First-principles data

Within r2SCAN+rVV10 with HSE06 band edges, N on S's site in GeSiS3 (space group P21/c) (site 4e at 0.22 0.53 0.44, in the growth that favours it most) is found to have a defect formation energy at the valence band maximum (q = +1) of 1.83 eV, a defect formation energy at the valence band maximum (q = 0) of 1.90 eV and a defect formation energy at the valence band maximum (q = -1) of 2.89 eV. orthorhombic CrO4Sn (space group Cmmm, orthorhombic) was studied in r2SCAN meta-GGA, where its nearest-neighbour bond length d(Cr–O) equals 1.91 Å and its nearest-neighbour bond length d(Sn–O) equals 2.03 Å.